First-principles data

Li2AgF4 (C2/c) was studied in r²SCAN, where its theoretical energy band gap equals 1.16 eV.

Rb2TeCl4 (I4/mmm, no. 139) was studied in HSE06 with spin-orbit coupling, where its theoretical energy band gap equals 3.09 eV.

K4MgBr6 (R-3c, no. 167) was studied in HSE, where its theoretical energy band gap equals 5.39 eV.

Sr16Y8Ta7SbO48 (I4/m) was studied in HSE, where its theoretical energy band gap equals 5.49 eV.

Within QSGW, BaSr3Bi2O (I4mm) is found to have a theoretical energy band gap of 1.96 eV.

SbTe (Fm-3m, no. 225) was studied in r2SCAN+rVV10, where its theoretical energy band gap equals 0.00 eV.

Cs3TiTe3 (C2/m, no. 12) was studied in HSE, where its theoretical energy band gap equals 1.87 eV.

Within HSE, Gd(OH)2Cl (P2_1/m, no. 11) is found to have a theoretical energy band gap of 6.16 eV.

double perovskite Sr2YSbO6 was studied in HSE, where its theoretical energy band gap equals 5.86 eV.

Ni3Ge4 (C2/m, no. 12) was studied in r²SCAN, where its theoretical energy band gap equals 0.00 eV.

Within r²SCAN, LaNb8O14 (Pbam) is found to have a theoretical energy band gap of 0.00 eV.

Within r²SCAN, Ga7AlBi8 (F-43m, no. 216) is found to have a theoretical energy band gap of 0.00 eV.